Compound & Space group & System & Functional & Result \\
\hline
calcite-type nitrate of soda & - & n-type conduction & HSE06+SOC & S (900 K, doping 1e+18 cm⁻³) -752 μV K⁻¹; S (900 K, doping 1e+19 cm⁻³) -554 μV K⁻¹; S (900 K, doping 1e+20 cm⁻³) -357 μV K⁻¹; S (900 K, doping 1e+21 cm⁻³) -168 μV K⁻¹ \\
Na2PdO3 & C2/m & - & DFT (r2SCAN) & electron Fröhlich coupling constant 1.84; polaronic binding energy of a conduction electron 93 meV; m*_pol (electron) 2.2 m0; effective LO phonon energy ħω_LO 50 meV \\
BaAgF4 & #140 & - & DFT (r2SCAN) & vibrational free energy F_vib at T = 50 K 36 meV/atom; vibrational free energy F_vib at T = 100 K 32 meV/atom; vibrational free energy F_vib at T = 200 K 13 meV/atom; vibrational free energy F_vib at T = 298 K -16 meV/atom; vibrational free energy F_vib at T = 600 K -147 meV/atom; vibrational free energy F_vib at T = 1000 K -380 meV/atom \\
Ca2ZnMoO6 & P21/c & at 600 K & DFT (r2SCAN) & single-grain lattice thermal conductivity κ_l (a axis, 100 nm grain) 1.9 W/(m K); lattice thermal conductivity along the b axis within a single 100 nm grain 1.8 W/(m K); phonon thermal conductivity in the c direction inside one 100 nm grain 2.0 W/(m K) \\
Y2TiVO6 & #14 & at a temperature of 300 K & r2SCAN+U & frequency at 50% cumulative lattice thermal conductivity 64 cm-1; frequency at 90% cumulative lattice thermal conductivity 224 cm-1 \\
Ca6HfO8 & #225 & n-type conduction & HSE06+SOC & maximum power factor divided by relaxation time at 300 K 11 ×10¹⁰ W/(m K² s); maximum power factor divided by relaxation time at 600 K 32 ×10¹⁰ W/(m K² s); maximum power factor divided by relaxation time at 900 K 59 ×10¹⁰ W/(m K² s) \\
SrBiBS4 & C2/m & holes & HSE06+SOC & S (900 K, doping 1e+18 cm⁻³) 648 μV K⁻¹; S (900 K, doping 1e+19 cm⁻³) 450 μV K⁻¹; S (900 K, doping 1e+20 cm⁻³) 258 μV K⁻¹; S (900 K, doping 1e+21 cm⁻³) 98 μV K⁻¹ \\
KPrSiS4 & #4 & - & r2SCAN+rVV10 & formation energy -1.7 eV per atom \\